Compound, Space group, Functional, Remark, Result
CsScCdCl₆, "P312, No. 149", r2SCAN+SOC, doubtful, hole effective mass mh* harmonically averaged over directions 6.443 m_e
Mg₃SnSTe₃, "Cm, No. 8", r2SCAN meta-GGA, -, hole effective mass mh* harmonically averaged over directions 0.361 m_e; 50th-percentile optical transition energy 3.787 eV
Rb₄ZnCdPbSn, "Cm, No. 8", vdW-DF-cx, doubtful: the gap is so narrow that the bands may be inverted, hole effective mass mh* harmonically averaged over directions 1.002 m_e
YScIn₂N₄, "I4̄m2, No. 119", WC, doubtful, hole effective mass mh* harmonically averaged over directions 0.816 m_e
LiFeSn₂O₆, "C2/c, No. 15", DFT (PBEsol), not the ground state; doubtful, hole effective mass mh* harmonically averaged over directions 4.186 m_e
Ti₄FeRu₃Al₈, "P4̄3m, No. 215", SCAN, -, hole effective mass mh* harmonically averaged over directions 0.730 m_e
Sr₄PbO₆, "R3̄c, No. 167", MS2, doubtful, hole effective mass mh* harmonically averaged over directions 2.241 m_e
Y₂ScGaN₄, "C2/m, No. 12", DFT (PBEsol), -, hole effective mass mh* harmonically averaged over directions 0.477 m_e; isotropic shear modulus μ (Hill approximation) 91.65 GPa; VRH-averaged elastic modulus E 235.0 GPa; Poisson's ratio (Hill) 0.282; isotropic aggregate VP 7.182 km s⁻¹